tetragonal Zn3Sn5O8 [P4mm, No. 99]; r²SCAN (remark: doubtful: it includes the strain energy of another functional's geometry); heat of formation -1.29 eV/atom
triclinic Pb7SnS6Se2 [P-1, No. 2], copper atom occupying a lead lattice site (Cu_Pb) (next to 5 S and 1 Se), substituted fraction x = 1/14; r²SCAN (remark: doubtful: the cells may differ in a second way, such as a distortion that only some of them made, so their differences needn't come from the stated change); calculated largest spacing between adjacent energy levels near the Fermi level 0.551 eV; calculated energy separation between the highest filled and lowest empty states 0.000 eV
HfTaVC2 [R3m]; rMS-RPBEl; near-Fermi-level density of states (DOS, window half-width ≈ 0.4 eV) 0.439 states/eV per atom
hexagonal ZrCrAlC [P-6m2, No. 187]; AM05; near-Fermi-level density of states (DOS, window half-width ≈ 0.4 eV) 0.638 states/eV per atom; spin polarization near the Fermi level 22.85 %; maximum local spin moment 1.538 μ_B
tetragonal ZrTi2Si2 [P4/mbm, No. 127]; PBEsol; heat of formation -0.82 eV/atom
TeP2O6F2 [P-3]; LDA; hole eff. mass (directional harmonic avg.) 2.692 mₑ
LaCo2Zn5 [Immm], (010) surface, 3.6 Å film; LDA; vacuum work function 4.17 eV
cubic Cs2RuCl6 [Fm-3m, No. 225]; HSE06; maximum local spin moment 1.618 μ_B
tetragonal ScCo2NiC [P4/mmm, No. 123], neutral carbon-on-nickel antisite defect (C_Ni), 30-atom simulation cell, with respect to the elemental phases; optB88-vdW (remark: doubtful: it includes the strain energy of another functional's geometry); formation energy E_f 0.96 eV
trigonal Y3Sc3RuBi2 [P31m, No. 157], cadmium atom occupying a bismuth lattice site (Cd_Bi), substituted fraction x = 1/6; SevenNet-0 (machine-learned potential); energy of substitution 1.12 eV
tetragonal Sc3ZnGa2 [P4/mmm, No. 123]; AM05; near-Fermi-level density of states (DOS, window half-width ≈ 0.4 eV) 0.591 states/eV per atom
monoclinic Sc3GaN4 [C2/m, No. 12], neutral nitrogen monovacancy (V_N) (next to 1 Ga and 5 Sc), 32-atom simulation cell, with respect to the elemental phases; LDA (remark: doubtful: it includes the strain energy of another functional's geometry); formation energy E_f 3.71 eV
monoclinic Ag4Cu (001) surface [C2/c, No. 15], t_film = 9.2 Å; r2SCAN+rVV10; near-Fermi-level density of states (DOS, window half-width ≈ 0.2 eV) 0.303 states/eV per atom
MgAg2In [Fm-3m], Pt substituting for Ag, 1 in 16; LDA (remark: doubtful: it includes the strain energy of another functional's geometry); energy of substitution -1.15 eV
tetragonal LaSc5Al4 (101) surface [P4/mmm, No. 123], t_film = 13.2 Å; vdW-DF3-opt2; near-Fermi-level density of states (DOS, window half-width ≈ 0.2 eV) 0.934 states/eV per atom
tetragonal ZrRhCuSi2 [I-4m2, No. 119]; PET-MAD-S 1.6 (machine-learned potential); C44 81.13 GPa; ν_VRH 0.326; polycrystalline longitudinal sound velocity 6.084 km s⁻¹; S-wave velocity of the polycrystalline material 3.094 km s⁻¹; elastic Debye temperature θD 421.5 K